Compound & System & Functional & Shortest distance from the molecule's O to the surface's Cl [Å] \\
\hline
Si(100)-(2×1), with one Cl on each dimer atom & Mo(CO)6 adsorbed, 1.18 nm² cell & r²SCAN+rVV10 & 3.29 \\